According to r²SCAN+rVV10, the reaction Si-N + CH3OH → Si-OCH3 + H-N of one molecule with one Si-N bond in SiN:H (amorphous, H content 20 at.%, model Si44N62H26) (at one 1.74 Å bond picked as typical, with the attacked Si bonded to 1 H and 3 N, and the leaving N to 3 Si at angles of 111° and 126° to the bond, with the molecule beside it, before it reacts) (remark: the glass is a bond-switching model) has a Bader charge on Si at the site of attack of 3.01 e, an AIM charge on the departing nitrogen atom of -2.32 e, a net Bader charge on the reacting molecule's O of -1.22 e and a net atomic charge of the transferred H from Bader analysis of 0.64 e.
According to r²SCAN+rVV10, the reaction Si-O + NH3 → Si-NH2 + H-O of one molecule with one Si-O bond in amorphous SiO2 (at one 1.63 Å bond picked as typical, with the attacked Si bonded to 4 O, and the leaving O to 2 Si at an angle of 126° to the bond, before the molecule comes) (remark: a learned potential made the glass) has a Bader charge on Si at the site of attack of 3.26 e and an AIM charge on the departing oxygen atom of -1.63 e.
According to r²SCAN+rVV10, the reaction Si-H + CH3OH → Si-OCH3 + H2 of one molecule with one Si-H bond in hydrogenated amorphous silicon carbonitride (SiCN:H) with 39% H (modelled as Si36N22C28H54) (at one 1.49 Å bond picked for a low transition state, with the attacked Si bonded to 1 H, 2 N and 1 C, and the leaving H to 1 Si, with the molecule beside it, before it reacts) (remark: the glass is a bond-switching model) has a Bader charge on Si at the site of attack of 2.89 e, an AIM charge on the departing hydrogen atom of -0.69 e, a net Bader charge on the reacting molecule's O of -1.18 e and a net atomic charge of the transferred H from Bader analysis of 0.60 e.
At the r²SCAN+rVV10 level, the reaction Si-OH + H2 → Si-H + H2O of one molecule with one Si-OH bond in amorphous SiO2 with one OH group to six Si (modelled as Si36O75H6) (at one 1.62 Å bond picked for a low transition state, with the attacked Si bonded to 4 O, and the leaving O to 1 H and 1 Si at an angle of 118° to the bond, at the transition state) (remark: the glass is a bond-switching model) shows a Bader charge on Si at the site of attack of 3.20 e, an AIM charge on the departing oxygen atom of -1.42 e, a q_Bader(attacking H of the molecule) of -0.57 e and a net atomic charge of the transferred H from Bader analysis of 0.55 e.
According to r²SCAN+rVV10, the reaction Si-Si + NH3 → Si-NH2 + H-Si of one molecule with one Si-Si bond in hydrogenated amorphous SiC with 42 atomic percent hydrogen (simulated as Si40C44H60) (at one 2.21 Å bond picked as typical, with the attacked Si bonded to 1 H, 2 C and 1 Si, and the leaving Si to 3 C and 1 Si at angles of 88°, 100° and 115° to the bond, with the molecule beside it, before it reacts) (remark: the glass is a bond-switching model) has a Bader charge on Si at the site of attack of 1.67 e, an AIM charge on the departing silicon atom of 2.29 e, a net Bader charge on the reacting molecule's N of -1.17 e and a net atomic charge of the transferred H from Bader analysis of 0.39 e.
At the r²SCAN+rVV10 level, the reaction Si-O + HBr → Si-Br + H-O of one molecule with one Si-O bond in Si2N2O with an amorphous structure (in the reaction product, for a 1.64 Å bond chosen as representative, where the Si under attack was bound to 1 O and 3 N and the departing O to 2 Si at 126° to the bond) (remark: a learned potential made the glass; other bonds change too) shows a Bader charge on Si at the site of attack of 2.96 e, an AIM charge on the departing oxygen atom of -1.50 e, a net Bader charge on the reacting molecule's Br of -0.66 e and a net atomic charge of the transferred H from Bader analysis of 0.66 e.
At the r²SCAN+rVV10 level, the reaction Si-O + HF → Si-F + H-O of one molecule with one Si-O bond in methylated silica glass (SiCOH) with equal numbers of methyl groups and Si atoms (simulation cell Si22C22O33H66) (unreacted molecule next to one representative bond, d(Si–O) = 1.63 Å, ∠Si–O–Si = 148°, attacked Si bound to 3 O + 1 C, leaving O to 2 Si) (remark: the glass is a bond-switching model) shows a Bader charge on Si at the site of attack of 3.15 e, an AIM charge on the departing oxygen atom of -1.65 e, a net Bader charge on the reacting molecule's F of -0.80 e and a net atomic charge of the transferred H from Bader analysis of 0.76 e.
According to r²SCAN+rVV10, the reaction Si-O + HF → Si-F + H-O of one molecule with one Si-O bond in SiOCN glass (H atomic fraction 11%, model stoichiometry Si40O40N18C10H14) (in the final state, for one site chosen for a low-lying TS (bond length 1.63 Å, attacked Si neighbors: 4 O, leaving O neighbors: 2 Si, Si–O–Si angle: 144°)) (remark: the glass is a bond-switching model) has a Bader charge on Si at the site of attack of 3.28 e, an AIM charge on the departing oxygen atom of -1.46 e, a net Bader charge on the reacting molecule's F of -0.86 e and a net atomic charge of the transferred H from Bader analysis of 0.64 e.
According to r²SCAN+rVV10, the reaction Si-F + HCl → Si-Cl + HF of one molecule with one Si-F bond in fluorosilicate glass (SiOF) with 7% F (modelled as Si36F8O68) (at one 1.58 Å bond picked for a low product, with the attacked Si bonded to 1 F and 3 O, and the leaving F to 1 Si, at the transition state) (remark: the glass is a bond-switching model) has a Bader charge on Si at the site of attack of 3.22 e, an AIM charge on the departing fluorine atom of -0.78 e, a net Bader charge on the reacting molecule's Cl of -0.59 e and a net atomic charge of the transferred H from Bader analysis of 0.59 e.
At the r²SCAN+rVV10 level, the reaction Si-O + H2O → Si-OH + H-O of one molecule with one Si-O bond in Zn2SiO4 with an amorphous structure (at one 1.65 Å bond picked as typical, with the attacked Si bonded to 4 O, and the leaving O to 1 Si and 2 Zn at angles of 117° and 134° to the bond, before the molecule comes) (remark: a learned potential made the glass) shows a Bader charge on Si at the site of attack of 3.22 e and an AIM charge on the departing oxygen atom of -1.47 e.
At the r²SCAN+rVV10 level, the reaction Si-C + NH3 → Si-NH2 + H-C of one molecule with one Si-C bond in amorphous silicon oxycarbide with 9% C and no H (modelled as Si42C10O64) (at one 1.97 Å bond picked as typical, with the attacked Si bonded to 3 O and 1 C, and the leaving C to 4 Si at angles of 100°, 110° and 111° to the bond, with the molecule beside it, before it reacts) (remark: the glass is a bond-switching model; other bonds change too) shows a Bader charge on Si at the site of attack of 3.12 e, an AIM charge on the departing carbon atom of -2.71 e, a net Bader charge on the reacting molecule's N of -1.34 e and a net atomic charge of the transferred H from Bader analysis of 0.47 e.
According to r²SCAN+rVV10, the reaction Si-O + HBr → Si-Br + H-O of one molecule with one Si-O bond in OSG (SiCOH) with two methyl groups per three Si atoms (modeled as Si27C18O45H54) (unreacted molecule next to one representative bond, d(Si–O) = 1.62 Å, ∠Si–O–Si = 150°, attacked Si bound to 3 O + 1 C, leaving O to 2 Si) (remark: the glass is a bond-switching model) has a Bader charge on Si at the site of attack of 3.15 e, an AIM charge on the departing oxygen atom of -1.64 e, a net Bader charge on the reacting molecule's Br of -0.12 e and a net atomic charge of the transferred H from Bader analysis of 0.14 e.